Q: What does r2SCAN give for the (110) facet of cubic BaPdAl [No. 198]?
A: The surface energy is 0.7 J/m2.

Q: What does r2SCAN give for CdP2H [P2/c]?
A: The shear modulus is 15 GPa and the Young's modulus is 40 GPa.